First-principles data

Formula & Case & Method & Remark & Result \\
\hline
Pca2_1 Hf0.5Zr0.5O2 (011) slab in vacuum (8 cation layers) & polar axis c, Hf and Zr in alternate planes, in-plane lattice relaxed, with areas as cut, with 1 × (OH⁻ added on the positive face and H⁺ added on the negative face) per 37 Å² cell & r2SCAN+rVV10 & not checked against measurements & ⟨d_bond⟩ in cation layer 7 from the P+ face 2.141 Å; ⟨d_bond⟩ in cation layer 8 from the P+ face 2.082 Å \\
a free-standing (110) film of 8 cation layers cut from cubic (Fm-3m) HfO2 & with 3 H2O taken up on each face per 36 Å² cell & r2SCAN+rVV10 & not checked against measurements; the film left that phase as it relaxed, and what it became depends on the search; some molecules are loosely bound and turn easily; sensitive to the arrangement of H & mean metal–ligand bond distance ⟨d⟩ in metal layer 7 numbered from the termination with the higher vacuum level 2.117 Å; mean metal–ligand bond distance ⟨d⟩ in metal layer 8 numbered from the termination with the higher vacuum level 2.119 Å \\
Pca2_1 ZrO2 (010) slab in vacuum (7 cation layers) & polar c axis, bare surfaces & r2SCAN+rVV10 & not checked against measurements & mean metal–ligand bond distance ⟨d⟩ in metal layer 7 numbered from the termination with the higher vacuum level 2.088 Å \\